Simulation summary

Task: estimate the r²SCANh result for SnHfO4 (Pnc2).
Answer: calculated bandgap energy 4.71 eV

Q: What does DD-r²SCANH with spin-orbit coupling give for AlKICl3 (Pnma)?
A: The Eg^dir − Eg (DD-r2SCANH) is 0.00 eV.

Q: What does r2SCAN give for CoFeW2Si2 (Ama2) (no spin)?
A: The formation energy is -0.26 eV atom⁻¹.

Task: estimate the r2SCAN result for PrMg3Zn4 (Im-3m) (remark: 4f moments left out).
Answer: net magnetic moment μ 0.00 μB/atom

Task: estimate the r2SCAN result for BaSi2O5 (barium disilicate) (Pmn2_1).
Answer: calculated bandgap energy 5.52 eV

Task: estimate the HSE06 result for Ca5Sb4 (Cmce).
Answer: calculated direct gap Eg^dir 0.76 eV

Task: estimate the r²SCAN+rVV10 result for thenardite-type cadmium orthosilicate.
Answer: shear modulus μ 46 GPa and E 124 GPa

Task: estimate the PBE result for Ni2HfGa (Fm-3m).
Answer: shear modulus μ 32.5 GPa and E 91 GPa

Task: estimate the r2SCAN result for Na2CaGeO4 (I-42m).
Answer: formation energy -2.21 eV atom⁻¹

Q: What does r2SCAN give for BaSrTi2O6 (BST50) (Fm-3m)?
A: The calculated density is 5.60 g/cc, the decomposition energy (negative if stable) is 11 meV per atom and the E_coh is 6.44 eV atom⁻¹.

Q: What does r²SCAN+rVV10 give for RbBr3 (rubidium tribromide) (R-3m)?
A: The calculated density is 4.05 g/cc, the decomposition energy (negative if stable) is 31 meV per atom and the E_coh is 2.35 eV atom⁻¹.

Task: estimate the r2SCAN result for IrTcW2 (Pmm2).
Answer: net magnetic moment μ 0.00 μB/atom

Task: estimate the HSE06 result for Lu4N2S3 (Pnnm).
Answer: calculated direct gap Eg^dir 2.45 eV, calculated density 7.89 g/cc and decomposition energy (negative if stable) 78 meV per atom

Q: What does HSE06 give for Re2FeMnO8 (P-1)?
A: The electronic band gap at the HSE06 level is 1.13 eV.

Task: estimate the r2SCAN result for PaLi2F7 (R3m).
Answer: calculated density 3.13 g/cc and E_coh 5.21 eV atom⁻¹

Q: What does HSE06 give for K2Mg(CO3)2 (R-3m)?
A: The calculated direct gap Eg^dir is 6.17 eV.